rock-salt BiSe by rVV10 (remark: doubtful: it includes the strain energy of another functional's geometry) → ΔE_f -0.15 eV per atom [measured: BiSe (P-3m1): formation enthalpy -48.1 kJ/mol (298.15 K, direct synthesis calorimetry)]
Sn₆Ni₄Er (space group I4̄2m) by DFT-PBE → ΔE_f -0.27 eV per atom
FeNa₂C₂O₆ (space group R3̄) by PBE+U → ΔE_f -1.96 eV per atom
SnSi₅C₃Ge₃ (space group P3m1) by DFT (LDA) (remark: doubtful: it includes the strain energy of another functional's geometry) → ΔE_f 0.40 eV per atom
SiGeN₂O (space group P2₁) by rSCAN (remark: doubtful: it includes the strain energy of another functional's geometry) → ΔE_f -1.30 eV per atom
beta-pyrochlore Os₂RbO₆ by DFT-PBE → ΔE_f -1.28 eV per atom
GeBiSbS₄ (space group R3m) by DFT (LDA) → ΔE_f -0.32 eV per atom
NaSbSeTe (space group R3m) by PET-MAD-S 1.6 (machine-learned potential) → ΔE_f -0.63 eV per atom